formula  symmetry  case  functional  remark  surface energy per unit area [J/m²]
SrAgTeF(1 0 0) surface  P4/nmm  d_slab = 4.3 Å  LDA  doubtful: it includes the strain energy of another functional's geometry  0.7